| crystal | space group | system | theory | elastic strain energy [meV/atom] | mean in-plane normal stress in the tension-positive convention [GPa] |
|---|---|---|---|---|---|
| wurtzite BAs | P63mc | +0.5% biaxial strain in the (10-10) plane | DFT (r2SCAN) | 0.765 | 1.865 |